First-principles data

Cr on Ga's site in CuAu-ordered GaAlAs2 in P-4m2 (an ordered alloy) was studied in DFT-r2SCAN, where its μ_Cr in the PAW sphere at defect charge state q = -1 equals 3.28 μ_B and its μ_Cr in the PAW sphere at defect charge state q = -2 equals 3.54 μ_B.
Within DFT-r2SCAN, the Cr_i defect in zincblende boron nitride (remark: a lower state may be missing) is found to have a μ_Cr in the PAW sphere at defect charge state q = +1 of 0.74 μ_B.